- Hg3S2Te (space group C2, #5), (100) plane strained biaxially by +1.2%: PBE+D3(BJ) elastic strain energy 1.051 meV/atom, average in-plane stress (tensile positive) 0.526 GPa
- ordered Cd0.5Hg0.5S (space group P3m1, #156), (10-10) plane strained biaxially by -2.4%: Stillinger-Weber (force field) softest optical mode frequency at q = 0 (negative if unstable) 74.32 1/cm